* rock-salt SrO (Fm-3m): PBE+D4 calculated band-gap energy 3.40 eV [experimental value: band gap 5.7 eV]
* InGaAl2P4 (P-42m), uniaxial [001] strain of -1.2%: PBEsol+SOC calculated band-gap energy 1.41 eV
* W4S5Se3 (P3m1): HSE06@PBE calculated band-gap energy 1.21 eV
* rock-salt ZnO (Fm-3m): rSCAN calculated band-gap energy 1.32 eV [experimental value: ZnO (phase not stated): band gap 3.4 eV (bulk, experimental value)]
* Cu4ClI3 (Cm), at 0.5 GPa: HSE03 calculated band-gap energy 2.10 eV
* CsLiNb2O6 (R32): GGA-PBEsol calculated band-gap energy 1.49 eV
* Pb2ZrTiO6 (Imm2), +1.5% shear strain between [010] and [001]: HSEsol calculated band-gap energy 3.89 eV
* CdZnGe2O6 (R3): HSE06@PBE calculated band-gap energy 3.64 eV